First-principles data

According to r²SCAN-D4//ωB97X-D3(BJ), the gas-phase dissociative ionization e⁻ + TaF5(NCMe) → TaF5 + MeCN⁺ + 2 e⁻ (NCMe: acetonitrile) (remark: not checked against measurements) has a thermochemical threshold at 0 K of 12.64 eV.